Q: What does r2SCAN meta-GGA give for tetragonal AuCNbTi2 in P4/mmm?
A: The density of states at the Fermi energy is 0.77 per eV per atom.

Q: What does r2SCAN meta-GGA give for cubic CaCs2F6Na in Fm-3m?
A: The density of states at the Fermi energy is 1.39 per eV per atom.